First-principles data

Compound; Symmetry; Case; Method; Remark; Surface energy [J/m2]
TiNb2N3(11-20) surface; P-6m2, #187; 8.7 Å film; r²SCAN+D3(BJ)+SOC; doubtful: it includes the strain energy of another functional's geometry; 3.42